PBEsol run on FeTeO3F (001) (No. 14), 6.2 Å thick layer (remark: not the ground state) finished: ionization potential = 5.2 eV
TASK run on Al2BP3, (100)-cut slab, ~7 Å thick, indexed on the ordered crystal's axes, outermost P replaced by N finished: ionization potential = 4.7 eV
PBEsol+D3 run on In4S2Se3Te, neutral selenium vacancy (site 2 of 3) in a sheet, 20 atoms per supercell (remark: doubtful) finished: ionization potential = 5.9 eV
WC run on Ba3Lu2O6 (101) (No. 139), 4.2 Å thick layer finished: ionization potential = 3.7 eV